Simulation summary

We ran r2SCAN+rVV10//rev-vdW-DF2 on Ni(tmeda)Cl₂* + AlH(CH₃)₂* → Ni(tmeda)Cl* + AlH(CH₃)₂Cl* on NiAl(100) (Al-terminated) (tmeda: tetramethylethylenediamine) (remark: this method puts whole depositions too far uphill; a bond is so stretched that an adsorbate may be little more than its pieces) and found that its reaction energy E_rxn, non-interacting separate adsorbates is -0.03 eV. We ran PBE0-D3(BJ)//ωB97X-D3(BJ) on the gas-phase reaction of Sb(N(CH₃)₂)3 with atomic oxygen to form Sb(CH₃NCH₂)(N(CH₃)₂)2 and OH (remark: the same calculation in ωB97M-V missed its lab check on activation energies; the saddle lies below the separated products) and found that its enthalpic barrier at 298 K from infinitely separated reactants along the triplet reaction path is -140.1 kJ mol⁻¹. When initially bare diamond(100), with symmetric dimers (2×1), after adsorbing 1.0 HF per nm² (1.01 nm² supercell) is calculated with r2SCAN+rVV10 (remark: r2SCAN+rVV10's magnetism here may be an artefact; this method missed its lab check on level shifts), the shift of the vacuum level from the unmodified surface, relative to the potential deep in the slab is -0.05 eV. When polar orthorhombic Hf₀.₅Zr₀.₅O₂ (space group Pca2_1) with 6.25% of the cations replaced by La and 6.25% by Ta ((001) film, in-plane biaxial strain +2%, a single quasi-random Hf₁₄Zr₁₄La₂Ta₂O₆₄ configuration, best (lowest) unconstrained path found for reversing P in 32 f.u.) is calculated with GGA-PBEsol (remark: not checked against measurements; the path passes a structure below both polar states; its saddle is one of uniform reversal), the polarization switching barrier is 8.1 meV per formula unit. We ran HSE on Cl on O's site next to interstitial F in monoclinic ZrO2 (P21/c) (charge +1, spin 1/2, on the O site with 3 Zr at a mean 2.09 Å, about C1 symmetry, nucleus: Zr with 7 O at 2.04 to 2.36 Å and 1 Cl at 2.92 Å, 2.18 Å from the atom with the most spin) (remark: this charge is never the stable one; the isotropic part is numerically unsure by about 3 MHz; the isotropic part lacks core polarization) and found that its ⁹¹Zr principal hyperfine coupling constant of smallest magnitude is 7.05 MHz, its intermediate-magnitude principal value of the ⁹¹Zr hyperfine tensor is 7.56 MHz and its A(⁹¹Zr) principal value (largest in magnitude) is 8.76 MHz. When MoCl₄(ads) → MoCl₃(ads) + Cl(ads) on Si-terminated Mo₃Si(110), CH₃-precovered at 7.4 nm⁻² (supercell area of 1.35 nm²) is calculated with optB88-vdW//rev-vdW-DF2 (remark: the same calculation in rev-vdW-DF2 missed its lab check on clean surfaces' barriers; the layer has a lower arrangement that the search missed; the layer rearranges into a higher form than its reference, and a lower one may exist), the activation energy (Ea) relative to the adsorbed reactant state is 1.46 eV and the energy of the activated complex relative to the reactant in the gas phase is 0.98 eV. When a pair made of substitutional B on the Si site and substitutional B on the Si site (B_Si–B_Si) in sinoite (Si₂N₂O) (ground-state structure at each charge state q) is calculated with r²SCAN (remark: the pair may not be bound; not checked against measurements), the min eig(Pij), elastic dipole tensor, q = -2, EF − E_VBM = 0 (positive for expansion) is -11.9 eV, the intermediate principal value of the elastic dipole tensor (positive = expansive) for charge state -2, Fermi level at the VBM is -9.9 eV and the largest principal value of the elastic dipole tensor in charge state -2 with the Fermi level at the VBM (positive for lattice expansion) is -8.4 eV. We ran RPBE//rev-vdW-DF2 on the reaction N2H4* → 2 NH2* on Mo(321) precovered with 9.0 CO per nm² (1.11 nm² cell) (remark: the layer rearranges into a lower form than its reference; the layer has a lower arrangement that the search missed; counts from the reactant's rearranged layer; the search may have missed a lower arrangement of the layer) and found that its activation energy (Ea) relative to the adsorbed reactant state is 0.39 eV. We ran r2SCAN+rVV10 on rescaled r2SCAN geometries on interstitial B in TaN (P-62m) (most stable site, B taken from B2H6 with release of H2) (remark: not checked against measurements) and found that its E_sol (no ZPE) is 3.45 eV and its ZPE-corrected solution energy (ZPE from r2SCAN) is 3.14 eV. When RhSi (P2₁3) (B20 structure, tensile strain along [110] with all other stress components zero) is calculated with RPBE (remark: the same calculation in r2SCAN missed its lab check; the crystal gives way abruptly), the ideal tensile strength σ_ideal at the first Cauchy stress maximum is 13.3 GPa. When the dissociation of adsorbed CH₃F into adsorbed CH₃ and F on Ni/Si-terminated NiSi(010) (b < a < c setting) is calculated with harmonic transition-state theory on optB88-vdW//rev-vdW-DF2 (remark: the same calculation in rev-vdW-DF2 missed its lab check on barriers; a structure isn't fully relaxed), the log10 k_fwd (s⁻¹) at 200 °C is 7.7, the log10 k_fwd (s⁻¹) at 300 °C is 8.5, the log10 k_fwd (s⁻¹) at 400 °C is 9.1, the log10 of the reverse rate constant in s⁻¹ at 300 °C, per site at unit coverages is -13.6 and the log10 of the reaction probability per gas-surface collision at 300 °C is -3.6. We ran r2SCAN on HSE06 geometries on a pair made of substitutional Li on the Zn site and substitutional Ag on the Zn site (Li_Zn–Ag_Zn) in wurtzite ZnO (P6₃mc) (charge 0, spin 1, about Cs symmetry, nucleus: O with 3 Zn at 1.95 to 1.99 Å and 1 Ag at 2.12 Å, 2.12 Å from the atom with the most spin, mean of 2 alike) (remark: in a test radical the isotropic part was over 25% off the all-electron value) and found that its isotropic ¹⁷O hyperfine constant A_iso is -13.4 MHz and its anisotropic ¹⁷O hyperfine coupling constant b (A∥ = a + 2b) is -9.35 MHz. When wurtzite AlN with 2.08% Li and 4.17% Ti on the cation sublattice (stress-free, one Al₄₅Ti₂LiN₄₈ SQS, homogeneous ferroelectric reversal along the path through the layered-hexagonal nonpolar reference) is calculated with GGA-PBEsol (remark: not checked against measurements), the polarization switching barrier is 146.8 meV per formula unit, the energy of the polarization-reversed state with respect to the starting state, for a fixed dopant arrangement is -1.0 meV per formula unit and the Ps along c (ΔP/2) is 131.6 μC/cm2. When La on Hf's site next to Si on Hf's site in HfSiO4 (I41/amd) (charge -1) is calculated with r²SCAN (remark: such values missed their lab check; the frozen core may make Si's shifts 10 to 20% too large), the Si 2p binding energy shift relative to defect-free bulk in the initial-state approximation (single atom 1.7 Å from the defect centre) is 2.35 eV and the Si 2p binding energy shift relative to defect-free bulk in the initial-state approximation (single atom 4.0 Å from the defect centre) is -0.28 eV. When acetylacetone (enol) adsorbed on Cu(100), with half a layer of Cl in fourfold hollows (c(2×2)) (coverage 0.99 per nm², intact) is calculated with r2SCAN+rVV10, the nearest nonbonded approach of adsorbate C to surface Cl is 3.37 Å. When TaSi2 (P6222) (C40 structure, in shear on (0001) along [-12-10], other stresses relaxed) is calculated with GGA-PBEsol, the true shear stress at a shear strain of 1.4% is 1.97 GPa, the true shear stress at a shear strain of 3.5% is 4.89 GPa, the true shear stress at a shear strain of 7% is 9.62 GPa, the true shear stress at a shear strain of 10.5% is 14.0 GPa, the true shear stress at a shear strain of 14% is 17.6 GPa and the true shear stress at a shear strain of 17.5% is 20.1 GPa.